First-principles data

With r2SCAN+rVV10, we obtain for Pnnm Zr2Se (010)/Fm-3m Cu (111), coincidence cell 4 an interface separation energy of 2.74 J/m^2, a smallest cross-interface atomic separation of 2.46 Å and an interfacial contact potential of -1.33 eV.
With r2SCAN+rVV10, we obtain for P4/nmm InBi(001) on Fm-3m YN(100) (remark: this method failed a lab check: work of separation) an interface separation energy of 0.514 J/m^2.